First-principles data

Q: What does PBEsol give for PbHgSeTe in R3m?
A: The average volume per atom is 27.6 Å^3/atom.

Q: What does r²SCAN give for Mg2CdZnO4 in C2/m (under biaxial strain of -1% in the (100) plane)?
A: The average volume per atom is 10.4 Å^3/atom.